compound	space group	system	experiment	functional	remark	result
YAG (Y3Al5O12)	Ia-3d	Mo on Y's site	-	HSE06 hybrid DFT	less sure for a partly filled d or f shell; the host's gap may be too narrow	transition level above valence band (0/-1) 5.26 eV; transition level below conduction band (0/-1) 1.04 eV
monoclinic As2Se3	P21/c	interstitial C	-	G0W0 from r²SCAN + r²SCAN+rVV10 relaxation energies	a lower state may be missing; not converged with the cell's size; not checked against measurements	transition level above valence band (+2/0) 0.49 eV; transition level above valence band (0/-1) 1.30 eV; transition level above valence band (-1/-2) 1.54 eV
β-Si3N4	P63/m	Nb on Si's site, net spin 0 μB at charge -3 and 1 μB at charge -4, in a metastable form at charge -3	-	HISS	one charge is never the lowest (negative U); an unsure charge correction; this method missed its lab check	transition level above valence band (-3/-4) 5.45 eV; transition level below conduction band (-3/-4) 1.18 eV
m-HfO$_{2}$	-	carbon interstitial, total magnetic moment 0 μB for q = +4 and 1 μB for q = +3, metastable configuration at q = +3	-	HSE06 hybrid DFT	one charge is never the lowest (negative U)	transition level above valence band (+4/+3) 4.51 eV; transition level below conduction band (+4/+3) 1.21 eV
N on O's site in amorphous In-Zn oxide (In:Zn = 1:2)	-	at an O site originally bonded to Zn at 1.93 Å, Zn at 2.07 Å, Zn at 2.07 Å, Zn at 2.15 Å, Zn at 2.16 Å	-	HSE06 hybrid DFT	a learned potential made the glass; not checked against measurements, and a related check on crystals missed; one site in one model	transition level above valence band (+1/-1) 1.33 eV
2% biaxially compressed free-standing ML 2H-WS$_{2}$ containing one S_W defect	-	-	-	dielectric-dependent range-separated hybrid r²SCAN	such values missed their lab check	transition level above valence band (+1/0) 0.55 eV; transition level below conduction band (+1/0) 2.57 eV; transition level relative to the vacuum level (+1/0) -5.81 eV; transition level above valence band (0/-1) 1.84 eV; transition level below conduction band (0/-1) 1.28 eV; transition level relative to the vacuum level (0/-1) -4.52 eV
vacancy of S beside a vacancy of S in the same plane in free-standing monolayer MoSSe (Janus 2H)	-	-	-	rev-vdW-DF2	the same atoms are lower as another defect; such values missed their lab check	transition level above valence band (+1/0) -0.14 eV; transition level below conduction band (+1/0) 1.75 eV; transition level relative to the vacuum level (+1/0) -6.00 eV; transition level above valence band (0/-1) 1.45 eV; transition level below conduction band (0/-1) 0.16 eV; transition level relative to the vacuum level (0/-1) -4.41 eV
zircon (ZrSiO$_{4}$)	-	tin-for-zirconium substitution	-	DD-RSH-CAM	-	transition level above valence band (0/-2) 5.87 eV; transition level below conduction band (0/-2) 2.11 eV
cubic InAs	F$\bar{4}$3m, No. 216	selenium-for-arsenic substitution	-	HSE06 + a hydrogenic model with r²SCAN's band mass	spin-orbit coupling matters here, and is left out; this method missed its lab check	transition level above valence band (+1/0) 0.43 eV; transition level below conduction band (+1/0) 0.00 eV
alpha-AlF$_{3}$	-	nickel interstitial	-	G0W0 from r²SCAN + r²SCAN relaxation energies	a lower state may be missing; less sure for a partly filled d or f shell; the host's gap may be too narrow; not converged with the cell's size; not checked against measurements	transition level above valence band (+1/0) 11.10 eV; transition level above valence band (0/-1) 11.47 eV; transition level above valence band (-1/-2) 12.11 eV
InAl7N8	Cm	Fe on Al's site, an ordered alloy, on the 2a site with 4 N neighbours at a mean 1.91 Å	-	r²SCAN with HSE06 band edges	less sure for a partly filled d or f shell; the host's gap may be too narrow; this method missed its lab check	transition level above valence band (+1/0) 0.84 eV; transition level below conduction band (+1/0) 3.69 eV; transition level above valence band (0/-1) 3.34 eV; transition level below conduction band (0/-1) 1.19 eV
wurtzite BeO	P63mc	interstitial B	-	G0W0 from r²SCAN + r²SCAN relaxation energies	a lower state may be missing; the guest may have taken a host atom's site; an unsure finite-size correction; the host's gap may be too narrow; not converged with the cell's size; not checked against measurements	transition level above valence band (+3/+1) 5.44 eV
CuAu-ordered GaAlAs2	P-4m2	Cr on Al's site, an ordered alloy	-	r²SCAN with HSE06 band edges	less sure for a partly filled d or f shell; a charge may not be stable; this method missed its lab check	transition level above valence band (-1/-2) 1.75 eV; transition level below conduction band (-1/-2) 0.10 eV
gallium atom replacing selenium in a free-standing 2H-WSe$_{2}$ monolayer	-	-	-	HSE06 hybrid DFT	such values missed their lab check	transition level above valence band (+1/0) 0.55 eV; transition level below conduction band (+1/0) 1.53 eV; transition level relative to the vacuum level (+1/0) -4.93 eV; transition level above valence band (0/-1) 1.13 eV; transition level below conduction band (0/-1) 0.94 eV; transition level relative to the vacuum level (0/-1) -4.34 eV
monoclinic ZrO2	P21/c	Si on Zr's site, net spin 1 μB at charge +1 and 0 μB at charge 0, in a metastable form at charge +1	-	HISS	this method missed its lab check	transition level above valence band (+1/0) 1.20 eV; transition level below conduction band (+1/0) 4.93 eV
zinc-blende AlP	-	tungsten-for-aluminum substitution	-	DD-RSH-CAM	spin-orbit coupling matters here, and is left out; less sure for a partly filled d or f shell	transition level above valence band (+1/0) 1.73 eV; transition level below conduction band (+1/0) 0.76 eV
Bi_Cl in free-standing monolayer BiOCl	-	-	-	r²SCAN+rVV10	such values missed their lab check	transition level above valence band (+2/+1) 1.32 eV; transition level below conduction band (+2/+1) 1.87 eV; transition level relative to the vacuum level (+2/+1) -6.39 eV; transition level above valence band (+1/0) 1.88 eV; transition level below conduction band (+1/0) 1.31 eV; transition level relative to the vacuum level (+1/0) -5.83 eV
rhombohedral GeTe	-	rhodium-for-germanium substitution	-	DD-RSH-CAM	spin-orbit coupling matters here, and is left out; less sure for a partly filled d or f shell; this method missed its lab check	transition level above valence band (-2/-3) 0.23 eV; transition level below conduction band (-2/-3) 0.31 eV
cubic Y$_{2}$O$_{3}$	-	boron-for-yttrium substitution, site 8a, first coordination shell 6 × O, average site–O distance 2.28 Å	-	HSE06 hybrid DFT	the host's gap may be too narrow	transition level above valence band (+1/0) 1.01 eV; transition level below conduction band (+1/0) 4.65 eV
cubic BAs	F$\bar{4}$3m, No. 216	hydrogen interstitial neighboring a vacant boron site, ground-state configuration in each charge state	-	DD-r²SCAN	not checked against measurements	transition level above valence band (0/-1) 0.64 eV; pressure coefficient of the transition level's height above the valence band (0/-1) -13 meV/GPa; pressure coefficient of the transition level's depth below the conduction band (0/-1) 6 meV/GPa
zinc-blende GaAs	-	tantalum interstitial	-	HSE06 hybrid DFT	a lower state may be missing; spin-orbit coupling matters here, and is left out; less sure for a partly filled d or f shell; this method missed its lab check	transition level above valence band (+2/+1) 0.90 eV; transition level below conduction band (+2/+1) 0.45 eV; transition level above valence band (+1/0) 1.28 eV; transition level below conduction band (+1/0) 0.08 eV
rutile (TiO$_{2}$)	-	silver interstitial	-	HSE06 hybrid DFT	a lower state may be missing; less sure for a partly filled d or f shell; a charge may not be stable; the host's gap is unsure; the guest may have taken a host atom's site; this method missed its lab check	transition level above valence band (+3/+2) 1.33 eV; transition level below conduction band (+3/+2) 2.08 eV; transition level above valence band (+2/+1) 1.43 eV; transition level below conduction band (+2/+1) 1.98 eV
Ge1 Si3	P$\bar{4}$m2, No. 115	tantalum-for-germanium substitution, atomically ordered alloy	-	DD-RSH-CAM	spin-orbit coupling matters here, and is left out; less sure for a partly filled d or f shell; this method missed its lab check	transition level above valence band (+1/0) 0.29 eV; transition level below conduction band (+1/0) 0.60 eV; transition level above valence band (0/-1) 0.61 eV; transition level below conduction band (0/-1) 0.29 eV
Ca_i in a-C:H with 36 at.% H	-	averaged over cells with only the lowest-energy site of each counted	-	r²SCAN+rVV10 on r²SCAN geometries	not checked against measurements; the glass is a bond-switching model; charge or spin leaves the guest in some cells; an electronic state is unsure	transition level above valence band (+1/0) 1.46 eV
zinc-blende SiC	-	molybdenum interstitial	-	HSE06 hybrid DFT	a lower state may be missing; less sure for a partly filled d or f shell; this method missed its lab check	transition level above valence band (+3/+2) 0.51 eV; transition level below conduction band (+3/+2) 1.72 eV; transition level above valence band (+2/+1) 0.83 eV; transition level below conduction band (+2/+1) 1.39 eV; transition level above valence band (+1/0) 1.57 eV; transition level below conduction band (+1/0) 0.65 eV
MgO	Fm-3m	Co on Mg's site, in its lowest form at each charge	-	DD-r²SCAN	not checked against measurements	transition level above valence band (0/-1) 6.57 eV; pressure coefficient of the transition level's height above the valence band (0/-1) 17 meV/GPa; pressure coefficient of the transition level's depth below the conduction band (0/-1) 48 meV/GPa
hexagonal CdS	-	gallium-for-cadmium substitution	CdS (P63mc): defect level below the conduction band 0.03 eV (for Ga, donor, on Cd site), defect level below the conduction band 0.03 eV (for Ga, donor, Cd site)	HSE06 + a hydrogenic model with r²SCAN's band mass	this method missed its lab check	transition level above valence band (+1/0) 2.20 eV; transition level below conduction band (+1/0) 0.03 eV
sinoite (Si$_{2}$N$_{2}$O)	-	vacant nitrogen site, overall spin moment 0 μB when the defect charge is +1, 1 μB when it is 0	-	r2SCAN meta-GGA	the same atoms are lower as another defect; this method missed its lab check	transition level above valence band (+1/0) 2.33 eV; transition level below conduction band (+1/0) 3.30 eV
free-standing pentagonal PdSe$_{2}$ ML with Y on one Pd site	-	-	-	rev-vdW-DF2	such values missed their lab check	transition level above valence band (+1/0) 0.42 eV; transition level below conduction band (+1/0) 0.97 eV; transition level relative to the vacuum level (+1/0) -5.18 eV; transition level above valence band (0/-1) 0.86 eV; transition level below conduction band (0/-1) 0.54 eV; transition level relative to the vacuum level (0/-1) -4.74 eV
hexagonal La$_{2}$O$_{3}$	-	interstitial oxygen neighboring interstitial oxygen, ground-state configuration in each charge state	-	HSE06 hybrid DFT	the pair may not be bound; not checked against measurements	transition level above valence band (0/-2) 1.91 eV; pressure coefficient of the transition level's height above the valence band (0/-2) 9 meV/GPa; pressure coefficient of the transition level's depth below the conduction band (0/-2) -4 meV/GPa
alpha-Al$_{2}$O$_{3}$	-	platinum-for-aluminum substitution	-	DD-RSH-CAM	spin-orbit coupling matters here, and is left out; less sure for a partly filled d or f shell; a charge may not be stable; the host's gap may be too wide	transition level above valence band (-1/-2) 7.49 eV; transition level below conduction band (-1/-2) 2.49 eV; transition level above valence band (-2/-3) 7.63 eV; transition level below conduction band (-2/-3) 2.35 eV
Re at the W site of a free-standing 2H-phase Janus WSSe monolayer	-	-	-	HSE06 hybrid DFT	a charge is only barely stable; such values missed their lab check	transition level above valence band (0/-1) 2.17 eV; transition level below conduction band (0/-1) 0.07 eV; transition level relative to the vacuum level (0/-1) -3.64 eV